crystal, space group, method, "electrons per atom (filled shells, La 5d)", "band centre from the Fermi level (filled shells, La 5d) [eV]", "electrons per atom (filled shells, La 4f)", "band centre from the Fermi level (filled shells, La 4f) [eV]", "electrons per atom (filled shells, Pt 5d)", "band centre from the Fermi level (filled shells, Pt 5d) [eV]"
monoclinic Pt₂LaGe₂, P2₁/c, r²SCAN, 2.1, -2.92, 0.2, -2.23, 8.9, -3.90